Relaxed structures from a DFT study of an O vacancy near the interface of amorphous Al2O3 on amorphous SiO2

They can include metastable forms and reference structures, such as a clean host or a free molecule. Learned potentials proposed many of the starting structures, and made any amorphous part.

A reaction's end (Al52H2O147Si35), relaxed in HSE06:
236
Lattice="11 0 0 0 11 0 0 0 24.3453" pbc="T T T"
Al 2.385 8.451 0.03
Al 5.364 1.02 0.117
Al 2.49 2.91 0.132
O 2.893 6.34 0.21
Si 7.124 7.42 0.261
O 4.184 8.735 0.342
O 1.026 1.969 0.37
O 4.059 2.149 0.496
Si 8.892 5.163 0.452
Al 5.996 4.822 0.596
O 2.373 10.323 0.59
Al 0.861 0.234 0.756
Al 10.509 2.825 0.883
O 9.456 1.539 1.228
O 7.642 4.365 1.172
O 6.06 6.551 1.183
Al 9.86 7.759 1.215
O 8.107 8.321 1.234
Al 3.836 10.047 1.591
O 5.154 0.212 1.728
O 9.546 6.052 1.682
O 1.876 8.026 1.673
O 2.618 3.674 1.765
Al 2.385 6.351 1.932
O 5.424 4.077 2.057
Al 4.154 2.932 2.173
O 10.905 3.569 2.434
O 0.631 10.883 2.509
Al 8.505 1.3 2.609
O 10.543 8.525 2.577
Al 7.439 9.114 2.805
O 7.508 10.857 2.804
O 1.188 5.564 2.941
Al 5.423 6.806 2.92
O 5.838 8.48 2.928
Al 1.278 9.208 2.86
Al 7.101 4.125 3.021
Al 10.295 5.156 3.047
O 7.072 2.283 3.128
Al 1.52 3.729 3.19
O 3.675 6.483 3.188
O 3.077 9.896 3.163
Al 5.92 0.869 3.269
O 4.376 1.974 3.626
O 8.723 4.42 3.718
Al 0.31 0.874 3.924
O 6.283 5.588 3.905
O 9.614 1.411 3.999
O 1.574 2.07 3.983
O 8.437 8.394 4.045
Al 10.229 7.982 4.298
O 2.802 4.103 4.398
O 10.218 6.248 4.426
O 0.998 8.546 4.483
Al 3.855 10.299 4.683
O 5.542 10.828 4.678
Al 3.02 5.789 4.779
Al 3.122 2.362 4.989
Al 9.416 2.41 5.448
Al 9.134 5.157 5.415
O 0.25 10.879 5.433
O 10.732 3.571 5.495
O 2.98 0.55 5.585
O 3.531 8.816 5.6
Al 6.177 5.911 5.739
Al 7.8 8.166 5.692
O 4.342 5.813 5.891
O 7.938 6.377 5.873
O 6.048 7.747 5.983
Al 1.862 8.351 5.962
O 8.341 3.623 6.114
O 1.936 6.601 6.126
O 7.974 9.968 6.086
O 9.924 8.4 6.152
Al 6.501 10.954 6.227
Al 9.685 10.413 6.419
Al 1.587 0.165 6.572
O 6.599 1.567 6.648
O 9.545 1.212 6.719
O 3.403 2.996 6.676
O 5.983 4.409 6.792
Al 4.707 8.457 6.853
O 10.057 5.563 7.005
Al 7.059 3.104 7.151
Al 10.828 4.014 7.179
O 5.583 9.919 7.245
Al 4.293 4.527 7.262
O 1.663 9.537 7.339
Al 10.034 7.217 7.516
O 1.237 1.441 7.707
O 1.439 4.272 7.735
Al 1.857 5.962 7.848
H 6.718 6.154 8.118
O 10.044 10.407 8.177
Al 10.492 1.245 8.338
Al 2.44 2.83 8.255
O 10.05 3.024 8.443
O 3.522 5.833 8.371
O 0.571 7.097 8.441
O 3.941 8.701 8.475
O 8.785 7.939 8.572
O 7.27 3.302 8.948
O 4.21 3.563 8.937
Al 2.409 9.379 9.004
Al 5.653 9.594 8.996
H 8.756 5.407 9.157
Al 8.859 9.61 9.227
O 7.289 10.375 9.249
Al 7.485 6.888 9.261
Al 8.918 3.83 9.535
O 5.021 0.115 9.685
Al 5.745 3.651 9.831
O 6.147 8.047 9.78
O 1.855 2.732 9.947
O 2.424 10.854 9.962
O 10.843 0.957 10.166
Al 3.649 5.348 10.183
O 1.698 5.471 10.189
Al 0.68 6.92 10.244
O 1.872 8.255 10.347
Al 6.65 0.639 10.438
O 5.513 5.265 10.453
O 8.296 1.268 10.748
Al 1.571 1.228 10.82
O 9.43 9.859 10.83
O 9.907 3.997 10.983
O 7.715 6.673 11.036
O 5.887 2.388 11.078
O 10.265 7.217 11.113
Al 4.016 10.825 11.098
Si 9.605 0.408 11.15
O 3.948 6.883 11.153
Al 5.81 6.98 11.246
Al 1.41 3.95 11.281
O 3.253 4.14 11.671
Si 2.902 8.01 11.658
O 3.668 9.345 11.918
O 5.83 10.907 11.89
O 3.083 0.99 12.049
Si 8.976 7.032 12.042
O 7.642 3.897 12.149
O 0.902 2.313 12.222
Si 9.208 4.245 12.432
Si 6.433 2.945 12.553
O 0.878 4.941 12.641
O 10.043 0.646 12.684
O 1.954 7.383 12.787
O 5.982 7.697 12.836
O 9.21 5.74 12.99
O 8.534 8.209 13.055
Si 3.7 4.025 13.248
Si 10.73 1.967 13.329
O 5.314 3.872 13.265
Si 6.104 0.226 13.453
O 6.862 1.676 13.463
O 9.731 3.201 13.516
Si 1.637 5.978 13.576
Si 3.253 1.107 13.682
Si 7.079 8.382 13.78
O 3.137 2.689 13.993
O 3.082 5.312 14.019
O 4.669 0.493 14.14
O 6.891 9.992 14.079
O 2.16 0.206 14.438
O 0.11 1.633 14.849
O 0.697 6.4 14.794
O 7.083 7.728 15.259
Si 1.089 0.598 15.586
Si 10.995 6.514 16.219
O 0.331 10.319 16.161
O 9.81 5.431 16.446
O 10.351 7.981 16.457
O 1.845 1.335 16.78
Si 6.884 7.839 16.848
O 5.412 7.29 17.239
O 1.15 6.277 17.308
Si 10.714 9.325 17.269
O 7.109 9.413 17.302
O 8.162 1.188 17.584
O 7.806 6.725 17.571
O 1.711 3.741 17.692
Si 8.847 5.515 17.753
O 8.192 4.014 17.934
O 3.208 8.295 17.917
O 9.468 9.997 18.021
Si 1.879 2.208 18.112
Si 7.981 10.591 18.057
Si 1.876 5.233 18.273
O 3.436 5.673 18.282
Si 4.233 7.096 18.292
O 0.72 8.97 18.467
Si 8.018 2.522 18.566
O 3.31 1.992 18.838
O 9.756 6.04 18.994
Si 2.222 8.976 18.989
O 0.762 1.668 19.18
O 6.534 2.286 19.206
O 2.66 10.491 19.219
O 7.303 10.772 19.53
O 1.13 5.235 19.72
O 9.068 2.441 19.823
O 4.737 7.252 19.843
Si 3.344 0.767 19.896
Si 6.35 0.952 20.125
O 4.849 0.403 20.209
Si 10.683 5.73 20.283
O 2.365 8.113 20.351
Si 0.809 1.368 20.788
O 9.748 4.695 21.086
Si 3.692 7.517 21.06
O 2.392 1.184 21.164
Si 9.606 3.122 21.204
O 10.962 0.103 21.3
O 10.993 6.84 21.379
O 0.107 2.606 21.539
O 6.652 1.342 21.632
O 3.395 6.204 21.934
O 4.327 8.634 22.039
O 9.914 8.964 22.142
O 8.609 2.804 22.427
Si 10.1 10.503 22.549
Si 0.012 7.864 22.61
O 8.665 0.205 22.744
Si 7.725 1.508 22.806
O 1.515 8.367 22.919
O 2.501 4.076 23.249
Si 3.442 5.37 23.314
Si 5.064 9.162 23.34
O 5.141 10.731 23.365
O 6.468 8.37 23.52
O 4.971 4.911 23.605
O 8.004 6.234 23.906
O 10.5 7.334 24.05
O 10.827 10.512 23.973
O 6.884 1.753 24.158
O 9.988 4.177 24.255
